First-principles data

Crystal & Case & Functional & Remark & Reaction energy ΔE for V_O (charge 0) + ½Cl$_2$ → filled site (charge +1) with E$_F$ at the conduction band minimum (negative if favourable) [eV] & Reaction energy ΔE for V_O (charge +2) + ½Cl$_2$ → filled site (charge +1) with E$_F$ at the conduction band minimum (negative if favourable) [eV] \\
\hline
Cl_O in low-density a-InGaZnO$_4$ (5.53 g/cm³) & host O site with Ga/Zn/In/In neighbours originally at 1.86/1.94/2.32/2.40 Å & HSE06 (relaxed in HSE06) & a learned potential made the glass; not checked against measurements; one site in one model; a lower form of another sort isn't counted & -1.41 & -1.67 \\